Simulation summary

According to HSE06 on r²SCAN geometries, an O atom (bonded to 2 In and 1 Zn; 3.75 Å from the defect) at an O vacancy holding one H (charge +1; as H on metal; the missing O was bonded to 1 Ga and 3 Zn; nearest metals Ga at 1.7 Å, Zn at 2.0 Å, Zn at 2.3 Å, Zn at 2.6 Å and Ga at 3.8 Å) in low-density amorphous InGaZnO₄ (4.75 g/cm³) (remark: such values missed their lab check; a learned potential made the glass) has a NQCC C_Q for ¹⁷O of 5.09 MHz.